According to r²SCAN, tetragonal RuAl (I4₁/amd, no. 141) has a formation energy per atom of -0.37 eV/atom. In the lab, RuAl (Pm-3m) shows a formation enthalpy of -120 kJ/mol.

At the PBEsol level, tetragonal TaNb₂ (P4/mmm, no. 123) shows a DOS within ~0.4 eV of E_F of 1.371 states/eV per atom and a maximum zone-centre vibrational frequency of the computational cell of 211.0 1/cm.

According to revTPSS, tetragonal BaCaF₂Br₂ (P4mm, no. 99) has a calculated E_g (direct) of 4.666 eV.

At the r²SCAN level, CaHgI2 (R-3m) (+3% biaxial strain in the (11-20) plane) shows a lowest zone-centre optic mode frequency (negative when imaginary) of 12.36 1/cm, an average ε_∞ of 3.405 and a long-wavelength refractive index n_∞ averaged over polarisation directions of 1.845.

According to GFN1-xTB (tight binding), rhombohedral In₃Ga₂P₄Sb (R3m, no. 160) (+0.8% (0001) biaxial strain) has a mean atomic volume of 26.2 Å³/atom.

According to SG4, monoclinic Li₂Mg₂InGaO₆ (C2, no. 5) has a static dielectric constant ε_0 of 15.7.

According to PBEsol, tetragonal ZrNbSn (I4/mmm, no. 139) (+1% (110) biaxial strain) has a DOS within ~0.2 eV of E_F of 0.575 states/eV per atom, an E_strain of 4.237 meV per atom and a ⟨σ_∥⟩ (tension positive) of 3.182 GPa.

According to PBEsol, orthorhombic WTaNbAl₉ (Fmm2, no. 42) has a mean atomic volume of 15.3 Å³/atom.